GGA-PBEsol predicts that a (010)-oriented surface of Ga2AlAsTe3 (Cm) (t_film = 6.1 Å) has an E_surf of 0.48 J m⁻².
HSE gives In2Ga2PSb3 (R-3m) a theoretical bandgap energy of 0.00 eV.
r2SCAN+D3(BJ)-ATM gives a nanosheet of InGaS2Se (Cmc21) (1 ML) a VBM depth below vacuum of 6.89 eV.
GGA-PBEsol predicts that a (100)-oriented surface of BaYBi (I4/mmm) (t_film = 4.9 Å) has a work function φ of 2.73 eV.